Calculated properties

4H-SiC (P63mc), Al on Si's site next to interstitial O, 4H polytype, charge 0, spin 1/2, on the quasi-cubic site of Si, about Cs symmetry, nucleus: C with 4 Si at 1.86 to 1.90 Å, 2.84 Å from the atom with the most spin, mean of 2 alike by hybrid DFT (HSE06) => smallest-magnitude principal component of the carbon-13 HFC tensor 14.4 MHz, ¹³C hyperfine tensor eigenvalue with the second-largest absolute value 14.6 MHz, ¹³C hyperfine tensor eigenvalue with the largest absolute value 26.4 MHz, core spin-polarisation contribution to the ¹³C Fermi contact term -3.71 MHz